## Hf2CrSi2 [C2/m, No. 12]
PET-OMat-S (machine-learned potential) results
lowest optical phonon at the zone centre (negative if imaginary): 87.44 cm⁻¹

## Ta3Si5C8 [P3m1]
MACE-MPA-0 (machine-learned potential) results
lowest optical phonon at the zone centre (negative if imaginary): 40.76 cm⁻¹

## Mn8Cr [I4/mmm]
GGA-PBEsol results
lowest optical phonon at the zone centre (negative if imaginary): -136.0 cm⁻¹

## CoCrRhSe4 [Cm]
PET-OMat-S (machine-learned potential) results
lowest optical phonon at the zone centre (negative if imaginary): 70.30 cm⁻¹

## RuCo5Cu2 [P-6m2, No. 187]
MACE-MPA-0 (machine-learned potential) results
lowest optical phonon at the zone centre (negative if imaginary): 49.15 cm⁻¹

## RbZnCoH6 [P312, No. 149]
SevenNet-0+D3(BJ) (machine-learned potential) results
remark: doubtful: it relaxed to a cell whose proportions differ from the given one's by over 8%
lowest optical phonon at the zone centre (negative if imaginary): 80.29 cm⁻¹

## C6H18B3Cl6N3Ge3 [R3c, No. 161]
HSE06+D3(BJ) results
lowest optical phonon at the zone centre (negative if imaginary): 31.82 cm⁻¹

## CaHfN2 [Pmmn, No. 59]
GGA-PBEsol results
lowest optical phonon at the zone centre (negative if imaginary): -31.60 cm⁻¹